{"compound": "amorphous indium gallium zinc oxide with an atomic ratio of In:Ga:Zn = 3:2:1", "system": "O atom (bonded to 2 In and 1 Ga; to 2 In and 2 Ga without the defect; 2.56 Å from the defect) at an O vacancy (charge +2; the missing O was bonded to 4 In; nearest metals In at 2.4 Å, In at 2.6 Å, In at 2.6 Å, In at 2.7 Å and Ga at 3.8 Å)", "method": "LAK on r²SCAN geometries", "remark": "such values missed their lab check; a learned potential made the glass", "nuclear quadrupole coupling constant C_Q of ¹⁷O [MHz]": 4.31}
{"compound": "monoclinic Ga2O3", "system": "Ag incorporated on the Ga sublattice, 6-fold O-coordinated Ga site, mean distance 2.00 Å, total magnetic moment 1 μB for q = -1 and 0 μB for q = -2", "method": "r²SCAN + one-dimensional multiphonon theory with HSE06 coupling", "remark": "the host also self-traps holes; other routes probably dominate; depends on where the coupling is taken; such values missed their lab check badly, and real capture can be far faster", "σ_p (direct multiphonon, 300 K, q = -2) [cm²]": 8.5e-19}
{"compound": "initially bare amorphous InGaZnO4, after adsorbing 6.0 HBr per nm²", "system": "1.16 nm² cell", "method": "r²SCAN+rVV10", "remark": "a rebuilt layer, which a real surface needn't reach; one patch of a glass that a learned potential made", "initial mean Bader charge on lifted surface Zn with 3 bonds to added Br [e]": 1.28, "Bader charge after modification (mean), lifted surface Zn bonded to 3 added Br [e]": 1.08, "average length of the intact Zn–O back bonds before surface modification (lifted surface Zn bonded to 3 added Br) [Å]": 1.822, "average length of the intact Zn–O back bonds after surface modification (lifted surface Zn bonded to 3 added Br) [Å]": 2.000}
{"compound": "bare TiN(100) surface", "system": "C atom (bonded to H, 2 C and Co; one of 2 alike) of intact adsorbed CoCp(CO)2, adsorbed at an areal density of 0.86/nm²", "method": "r²SCAN+rVV10", "remark": "partly dissociated, with a bond stretched by over 18%", "r(C-H) [Å]": 1.08, "min. C-C bond distance [Å]": 1.42, "C-C bond length (max) [Å]": 1.44, "r(C-Co) [Å]": 2.23, "Δz above the uppermost heavy atom of the adsorbate-free surface [Å]": 3.6}
{"compound": "SiO2 on (001) silicon", "system": "Si atom (bonded to 1 S at 2.12 Å and 3 Si at 2.33 to 2.40 Å; bonded to the added S; 0.8 Å into the Si from the interface) at a Si dangling bond (backed by three Si, a model of the Pb1 centre) with added SH (charge 0; 0.4 Å into the amorphous SiO2 from the interface) in a stack", "method": "HSE06", "remark": "one small model of the interface", "IAO atomic charge of silicon in the electronic ground state [e]": 0.10}
{"compound": "1T'-MoTe2", "system": "structure optimized with r2SCAN, axes chosen so that c > a > b", "method": "HSE06", "remark": "without dispersion, so weakly bound layers or chains may lie too far apart; its Fermi surface is small, so slight doping could change this greatly", "ρ_0λ from the directionally averaged conductivity in the constant-mean-free-path approximation [×10⁻¹⁶ Ω m²]": 204}
{"compound": "reaction Ir(Me-amd)(CO)2* → Ir(CO)2* + Me-amd* on Ir(111)", "system": "Me-amd: N,N'-dimethylacetamidinate", "method": "harmonic transition-state theory on rev-vdW-DF2", "remark": "this method missed its lab check on barriers; DFT didn't follow the whole path", "log10(k_1/s⁻¹), forward step, T = 200 °C": 7.0, "log10(k_1/s⁻¹), forward step, T = 300 °C": 7.6, "log10(k_1/s⁻¹), forward step, T = 400 °C": 8.0, "base-10 logarithm of the per-site reverse rate constant in s⁻¹ at 300 °C and unit coverages": 7.5, "log10 of the probability of reaction per surface impingement from the gas at 300 °C": 0.0}
{"compound": "isolated system of one neutral zirconium atom and one neutral xenon atom", "system": "pair energy minus the sum of the isolated-atom energies, lowest state found", "method": "scalar-relativistic MP2", "remark": "not checked against measurements", "two-body interaction energy at 0.8 Å separation [eV]": 636.0, "two-body interaction energy at 0.9 Å separation [eV]": 409.9, "two-body interaction energy at 1 Å separation [eV]": 276.1, "two-body interaction energy at 1.1 Å separation [eV]": 189.6, "two-body interaction energy at 1.2 Å separation [eV]": 131.1, "two-body interaction energy at 1.3 Å separation [eV]": 92.29}